Simulation summary

| Crystal | System | Method | Remark | Result |
|---|---|---|---|---|
| the aqueous equilibrium [Zr(OH)4(H2O)2] + CH4N2O ⇌ [Zr(CH4N2O)(OH)4(H2O)] + H2O | ligand, in any protonation state: urea | ωB97M-V/SMD//B3LYP-D4 with no outer waters | not checked against measurements, and ωB97M-V/SMD's mean absolute error on binding constants is 8.1 log units | common logarithm of the reaction equilibrium constant at 25 °C 1.2; standard molar Gibbs energy of reaction at 25 °C -6.8 kJ/mol |
| the aqueous equilibrium [Sb(OH)3] + C2H5NO2 ⇌ [Sb(C2H4NO2)(OH)2(H2O)] | ligand, in any protonation state: glycinate | r2SCAN-D4/SMD//B3LYP-D4 with 12 explicit outer waters | not checked against measurements, and ωB97M-V/SMD's mean absolute error on binding constants is 1.8 log units; a species may have a lower form | common logarithm of the reaction equilibrium constant at 25 °C -5.4 |
| the aqueous equilibrium [Hf(HO2)(O2)(OH)3(H2O)]²⁻ + H2O2 ⇌ [Hf(HO2)2(O2)(OH)2]²⁻ + 2 H2O | ligand, in any protonation state: peroxide | r2SCAN-D4/SMD//B3LYP-D4 with 12 explicit outer waters | not checked against measurements, and ωB97M-V/SMD's mean absolute error on binding constants is 1.8 log units | common logarithm of the reaction equilibrium constant at 25 °C 3.3 |
| conversion of [NbO(OH)3(H2O)2] to [NbO(H2PO4)(OH)2(H2O)2] in water with uptake of H3PO4 and release of H2O | ligand, in any protonation state: phosphate | LC-ωPBE-D3(BJ)/SMD//B3LYP-D4 with no outer waters | not checked against measurements, and ωB97M-V/SMD's mean absolute error on binding constants is 8.1 log units | common logarithm of the reaction equilibrium constant at 25 °C 7.3 |
| aqueous equilibrium [Ge(OH)5]⁻ + H3PO4 ⇌ [Ge(HPO4)(OH)3]⁻ + 2 H2O | ligand, in any protonation state: phosphate | PBE0-D3(BJ)/SMD//B3LYP-D4 with no outer waters | not checked against measurements, and ωB97M-V/SMD's mean absolute error on binding constants is 8.1 log units | common logarithm of the reaction equilibrium constant at 25 °C 11.9 |
| aqueous-phase complexation reaction Zr(OH)$_{4}$(H$_{2}$O)$_{2}$ + CH$_{3}$O$_{3}$S⁻ + H⁺ ⇌ Zr(CH$_{3}$O$_{3}$S)(OH)$_{3}$(H$_{2}$O)$_{2}$ + H$_{2}$O | ligand, in any protonation state: methanesulfonate | ωB97M-V/SMD//B3LYP-D4 with no outer waters and a literature proton hydration energy | not checked against measurements, and ωB97M-V/SMD's mean absolute error on binding constants is 8.1 log units | common logarithm of the reaction equilibrium constant at 25 °C 5.2; standard molar Gibbs energy of reaction at 25 °C -29.9 kJ/mol |
| reaction [TeO(OH)$_{5}$]⁻ + H$_{2}$O$_{2}$ ⇌ [TeO(HO$_{2}$)(OH)$_{4}$]⁻ + H$_{2}$O in aqueous solution | ligand, in any protonation state: peroxide | ωB97M-V/C-PCM//B3LYP-D4 with no outer waters | not checked against measurements, and ωB97M-V/SMD's mean absolute error on binding constants is 8.1 log units | common logarithm of the reaction equilibrium constant at 25 °C -0.2 |
| reaction [WO$_{2}$F$_{3}$(OH)]²⁻ + HF ⇌ [WO$_{2}$F$_{4}$]²⁻ + H$_{2}$O in aqueous solution | - | ωB97M-V/SMD//B3LYP-D4 with no outer waters | not checked against measurements, and ωB97M-V/SMD's mean absolute error on binding constants is 8.1 log units | common logarithm of the reaction equilibrium constant at 25 °C 8.1; standard molar Gibbs energy of reaction at 25 °C -46.1 kJ/mol |
| the aqueous equilibrium [TaO(OH)3(H2O)2] + NH3 ⇌ [TaO(NH3)(OH)3(H2O)] + H2O | - | r2SCAN-D4/SMD//B3LYP-D4 with 12 explicit outer waters | not checked against measurements, and ωB97M-V/SMD's mean absolute error on binding constants is 1.8 log units | common logarithm of the reaction equilibrium constant at 25 °C 3.3 |
| reaction [MoO$_{3}$(O$_{2}$)]²⁻ + H$_{2}$O$_{2}$ ⇌ [MoO$_{2}$(O$_{2}$)$_{2}$]²⁻ + H$_{2}$O in aqueous solution | ligand, in any protonation state: peroxide | PBE0-D3(BJ)/SMD//B3LYP-D4 with no outer waters | not checked against measurements, and ωB97M-V/SMD's mean absolute error on binding constants is 8.1 log units | common logarithm of the reaction equilibrium constant at 25 °C 4.3 |
| the aqueous equilibrium [MoO2(OH)2(H2O)] + C6H6O ⇌ [MoO2(C6H5O)(OH)(H2O)2] | ligand, in any protonation state: phenolate | r2SCAN-D4/SMD//B3LYP-D4 with no outer waters | not checked against measurements, and ωB97M-V/SMD's mean absolute error on binding constants is 8.1 log units | common logarithm of the reaction equilibrium constant at 25 °C -2.0 |
| reaction [Ti(OH)$_{4}$(H$_{2}$O)$_{2}$] + C$_{6}$H$_{13}$NO$_{4}$ ⇌ [Ti(C$_{6}$H$_{11}$NO$_{4}$)(OH)$_{2}$] + 4 H$_{2}$O in aqueous solution | ligand, in any protonation state: bicinate | LC-ωPBE-D3(BJ)/SMD//B3LYP-D4 with no outer waters | not checked against measurements, and ωB97M-V/SMD's mean absolute error on binding constants is 8.1 log units | common logarithm of the reaction equilibrium constant at 25 °C 16.0 |
| reaction [SiO(OH)$_{3}$]⁻ + H$_{4}$SiO$_{4}$ ⇌ [Si(H$_{2}$SiO$_{4}$)(OH)$_{3}$]⁻ + H$_{2}$O in aqueous solution | ligand, in any protonation state: silicate | ωB97M-V/SMD//B3LYP-D4 with no outer waters | not checked against measurements, and ωB97M-V/SMD's mean absolute error on binding constants is 8.1 log units | common logarithm of the reaction equilibrium constant at 25 °C 3.0; standard molar Gibbs energy of reaction at 25 °C -17.2 kJ/mol |
| formation of [RuOF$_{4}$(H$_{2}$O)] and H$_{2}$O from [RuOF$_{3}$(OH)(H$_{2}$O)] and HF in aqueous solution | - | r2SCAN-D4/SMD//B3LYP-D4 with 12 explicit outer waters | not checked against measurements, and ωB97M-V/SMD's mean absolute error on binding constants is 1.8 log units; a closed shell was kept, though an open one is lower; spin-contaminated | common logarithm of the reaction equilibrium constant at 25 °C -5.9 |
| reaction [VO$_{2}$(OH)$_{2}$]⁻ + C$_{3}$H$_{4}$O$_{4}$ ⇌ [VO$_{2}$(C$_{3}$H$_{2}$O$_{4}$)(H$_{2}$O)]⁻ + H$_{2}$O in aqueous solution | ligand, in any protonation state: malonate | PBE0-D3(BJ)/SMD//B3LYP-D4 with 12 explicit outer waters | not checked against measurements, and ωB97M-V/SMD's mean absolute error on binding constants is 1.8 log units | common logarithm of the reaction equilibrium constant at 25 °C 0.7 |
| the aqueous equilibrium [Ti(OH)4(H2O)2] + C2H6O2 ⇌ [Ti(C2H5O2)(OH)3] + 3 H2O | ligand, in any protonation state: ethylene glycol | LC-ωPBE-D3(BJ)/SMD//B3LYP-D4 with no outer waters | not checked against measurements, and ωB97M-V/SMD's mean absolute error on binding constants is 8.1 log units | common logarithm of the reaction equilibrium constant at 25 °C 6.5 |
| reaction [MoO$_{4}$]²⁻ + H$_{2}$O$_{2}$ ⇌ [MoO$_{3}$(O$_{2}$)]²⁻ + H$_{2}$O in aqueous solution | ligand, in any protonation state: peroxide | ωB97M-V/C-PCM//B3LYP-D4 with no outer waters | not checked against measurements, and ωB97M-V/SMD's mean absolute error on binding constants is 8.1 log units | common logarithm of the reaction equilibrium constant at 25 °C 3.4 |
| reaction [MoO$_{3}$F(H$_{2}$O)$_{2}$]⁻ + HF ⇌ [MoO$_{2}$F$_{2}$(OH)(H$_{2}$O)]⁻ + H$_{2}$O in aqueous solution | - | r2SCAN-D4/SMD//B3LYP-D4 with 12 explicit outer waters | not checked against measurements, and ωB97M-V/SMD's mean absolute error on binding constants is 1.8 log units | common logarithm of the reaction equilibrium constant at 25 °C -1.2 |
| 1:1 reaction of aqueous [MoO$_{4}$]²⁻ with dissolved C$_{2}$H$_{4}$O$_{2}$ yielding [MoO$_{3}$(C$_{2}$H$_{3}$O$_{2}$)(OH)]²⁻ | ligand, in any protonation state: acetate | ωB97M-V/SMD//B3LYP-D4 with no outer waters | not checked against measurements, and ωB97M-V/SMD's mean absolute error on binding constants is 8.1 log units | common logarithm of the reaction equilibrium constant at 25 °C -2.5; standard molar Gibbs energy of reaction at 25 °C 14.0 kJ/mol |
| formation of [Zr(NO$_{2}$)(OH)$_{3}$(H$_{2}$O)$_{2}$] and H$_{2}$O from [Zr(OH)$_{4}$(H$_{2}$O)$_{2}$] and HNO$_{2}$ in aqueous solution | ligand, in any protonation state: nitrite | r2SCAN-D4/SMD//B3LYP-D4 with 12 explicit outer waters | not checked against measurements, and ωB97M-V/SMD's mean absolute error on binding constants is 1.8 log units | common logarithm of the reaction equilibrium constant at 25 °C 3.3 |
| formation of [TaF(OH)$_{4}$(H$_{2}$O)] and H$_{2}$O from [TaO(OH)$_{3}$(H$_{2}$O)$_{2}$] and HF in aqueous solution | - | PBE0-D3(BJ)/SMD//B3LYP-D4 with 12 explicit outer waters | not checked against measurements, and ωB97M-V/SMD's mean absolute error on binding constants is 1.8 log units | common logarithm of the reaction equilibrium constant at 25 °C 6.1 |
| reaction of [TiO(OH)$_{4}$]²⁻ with C$_{6}$H$_{8}$O$_{7}$ in water to give [Ti(C$_{6}$H$_{5}$O$_{7}$)(OH)$_{3}$]²⁻ plus 2 H$_{2}$O | ligand, in any protonation state: citrate | ωB97M-V/SMD//B3LYP-D4 with 12 explicit outer waters | not checked against measurements, and ωB97M-V/SMD's mean absolute error on binding constants is 1.8 log units | common logarithm of the reaction equilibrium constant at 25 °C 19.7; standard molar Gibbs energy of reaction at 25 °C -112.3 kJ/mol |
| formation of [Sn(NH$_{3}$)(OH)$_{4}$(H$_{2}$O)] and H$_{2}$O from [Sn(OH)$_{4}$(H$_{2}$O)$_{2}$] and NH$_{3}$ in aqueous solution | - | PBE0-D3(BJ)/SMD//B3LYP-D4 with 12 explicit outer waters | not checked against measurements, and ωB97M-V/SMD's mean absolute error on binding constants is 1.8 log units | common logarithm of the reaction equilibrium constant at 25 °C 5.6 |
| reaction [Ge(HO$_{2}$)$_{2}$(OH)$_{4}$]²⁻ + H$_{2}$O$_{2}$ ⇌ [Ge(HO$_{2}$)$_{3}$(OH)$_{3}$]²⁻ + H$_{2}$O in aqueous solution | ligand, in any protonation state: peroxide | PBE0-D3(BJ)/SMD//B3LYP-D4 with no outer waters | not checked against measurements, and ωB97M-V/SMD's mean absolute error on binding constants is 8.1 log units | common logarithm of the reaction equilibrium constant at 25 °C 1.0 |
| the aqueous equilibrium [CrO2(O2)(OH)]⁻ + H2O2 ⇌ [CrO(O2)2(OH)]⁻ + H2O | ligand, in any protonation state: peroxide | ωB97M-V/SMD//B3LYP-D4 with 12 explicit outer waters | not checked against measurements, and ωB97M-V/SMD's mean absolute error on binding constants is 1.8 log units | common logarithm of the reaction equilibrium constant at 25 °C 5.2; standard molar Gibbs energy of reaction at 25 °C -29.5 kJ/mol |
| reaction [MoO$_{4}$]²⁻ + C$_{2}$H$_{6}$O$_{2}$ ⇌ [MoO$_{3}$(C$_{2}$H$_{4}$O$_{2}$)]²⁻ + H$_{2}$O in aqueous solution | ligand, in any protonation state: ethylene glycol | ωB97M-V/SMD//B3LYP-D4 with no outer waters | not checked against measurements, and ωB97M-V/SMD's mean absolute error on binding constants is 8.1 log units | common logarithm of the reaction equilibrium constant at 25 °C -7.1; standard molar Gibbs energy of reaction at 25 °C 40.4 kJ/mol |
| the aqueous equilibrium [TaF(OH)4(H2O)] + HF ⇌ [TaF2(OH)3(H2O)] + H2O | - | PBE0-D3(BJ)/SMD//B3LYP-D4 with 12 explicit outer waters | not checked against measurements, and ωB97M-V/SMD's mean absolute error on binding constants is 1.8 log units | common logarithm of the reaction equilibrium constant at 25 °C 4.2 |
| aqueous equilibrium [AsO2(OH)2]⁻ + C2H5NO2 + H2O ⇌ [As(C2H4NO2)(OH)5]⁻ | ligand, in any protonation state: glycinate | ωB97M-V/SMD//B3LYP-D4 with 12 explicit outer waters | not checked against measurements, and ωB97M-V/SMD's mean absolute error on binding constants is 1.8 log units | common logarithm of the reaction equilibrium constant at 25 °C -9.1; standard molar Gibbs energy of reaction at 25 °C 51.7 kJ/mol |
| reaction [Hf(O$_{2}$)(OH)$_{4}$(H$_{2}$O)]²⁻ + H$_{2}$O$_{2}$ ⇌ [Hf(HO$_{2}$)(O$_{2}$)(OH)$_{3}$(H$_{2}$O)]²⁻ + H$_{2}$O in aqueous solution | ligand, in any protonation state: peroxide | DLPNO-CCSD(T)/CBS//B3LYP-D4 plus ωB97M-V/SMD solvation with no outer waters | not checked against measurements, and ωB97M-V/SMD's mean absolute error on binding constants is 8.1 log units | common logarithm of the reaction equilibrium constant at 25 °C 2.6 |
| aqueous-phase substitution reaction [VO$_{2}$(H$_{2}$O)$_{4}$]⁺ + H$_{4}$SiO$_{4}$ → [VO(H$_{3}$SiO$_{4}$)(OH)(H$_{2}$O)$_{3}$]⁺ + H$_{2}$O | ligand, in any protonation state: silicate | ωB97M-V/C-PCM//B3LYP-D4 with no outer waters | not checked against measurements, and ωB97M-V/SMD's mean absolute error on binding constants is 8.1 log units | common logarithm of the reaction equilibrium constant at 25 °C 1.8 |
| reaction [SbF$_{2}$(OH)$_{2}$]⁻ + HF ⇌ [SbF$_{3}$(OH)]⁻ + H$_{2}$O in aqueous solution | - | ωB97M-V/SMD//B3LYP-D4 with no outer waters | not checked against measurements, and ωB97M-V/SMD's mean absolute error on binding constants is 8.1 log units | common logarithm of the reaction equilibrium constant at 25 °C 7.4; standard molar Gibbs energy of reaction at 25 °C -42.2 kJ/mol |
| reaction [Sn(HO$_{2}$)$_{2}$(OH)$_{4}$]²⁻ + H$_{2}$O$_{2}$ ⇌ [Sn(HO$_{2}$)$_{3}$(OH)$_{3}$]²⁻ + H$_{2}$O in aqueous solution | ligand, in any protonation state: peroxide | PBE0-D3(BJ)/SMD//B3LYP-D4 with 12 explicit outer waters | not checked against measurements, and ωB97M-V/SMD's mean absolute error on binding constants is 1.8 log units | common logarithm of the reaction equilibrium constant at 25 °C 3.1 |